DFT results

- amorphous MgAl2O4, reaction Mg-O + H2O → Mg-OH + H-O of one molecule with one Mg-O bond, at one 2.2 Å bond picked as typical, with the attacked Mg bonded to 5 O, and the leaving O to 2 Al and 2 Mg at angles of 90°, 95° and 106° to the bond, at the transition state: r²SCAN+rVV10 (remark: a learned potential made the glass; other bonds change too) Bader charge of the attacked Mg 1.68 e, Bader charge of the leaving O -1.63 e, Bader charge of the molecule's O -1.41 e, Bader charge of the transferred H 0.60 e